Computed values

When RbNa2Au3Bi2 (R-3m, #166) is calculated with r2SCAN, the electron band mass is 0.09 m₀.
We ran AM05 on SrCaTa2N2O4 (Pm, #6) and found that its electron band mass is 0.70 m₀.
We ran r2SCAN+rVV10 on BeZn3S4 (I-42m, #121) and found that its electron band mass is 0.24 m₀.
When a 2D form of Mg2SeI2 (R-3m, #166) (2 monolayers) is calculated with r2SCAN+D3(BJ), the electron band mass is 0.32 m₀.
When PbBi2S4 (R-3m, #166) is calculated with r2SCAN+rVV10, the electron band mass is 0.24 m₀.
We ran TASK on Rb2NaLiCu2As2 (Pm, #6) and found that its electron band mass is 0.32 m₀.
We ran PBEsol on MgTa2Se2S2 (Pnnm, #58) (remark: doubtful: the gap is so narrow that the bands may be inverted) and found that its electron band mass is 0.56 m₀.
We ran rev-vdW-DF2 on Ba2Ca2SbBiS (I4mm, #107) and found that its electron band mass is 0.15 m₀.
We ran vdW-DF2 on HfTeSe4 (P2/m) and found that its electron band mass is 0.18 m₀.
We ran r2SCAN on HfZrPt2GaBi (I-4, #82) and found that its electron band mass is 0.77 m₀.
When Cu2C2N2TeS (Pm, #6) is calculated with PBEsol, the electron band mass is 0.57 m₀.
We ran HSE06+D3 on a 2D form of MgBrAt (C2/m, #12) (2 monolayers) and found that its electron band mass is 0.23 m₀.